formula & symmetry & case & method & calculated E$_{gap}$ [eV] & measured \\
\hline
wurtzite BN & - & +2% [1-100] uniaxial strain & GW (G0W0@PBE) & 6.68 & unstrained BN (hexagonal, P63/mmc): band gap = 6.4 eV (approximate) \\
NaBiO2 & P4mm & at 7.5 GPa & GW (G0W0@PBE) & 1.39 & - \\